Calculated properties

1. orthorhombic DyScPtCu in Pmc2₁: DFT (r2SCAN) bulk modulus 100 GPa
2. hexagonal CaZrNi₂As₂ in P6₃/mmc: DFT (r2SCAN) bulk modulus 109 GPa
3. monoclinic RbNaTiO₃ in C2/c: DFT (r2SCAN) bulk modulus 68 GPa
4. cubic V₆PdGa in Pm3̄: DFT (r2SCAN) bulk modulus 157 GPa